First-principles data

CoNi2Cu2 [R3m] by r²SCAN => magnetic moment per atom 0.59 μB per atom
MoPI [P-6m2] by rev-vdW-DF2 => average volume per atom 20.7 Å^3/atom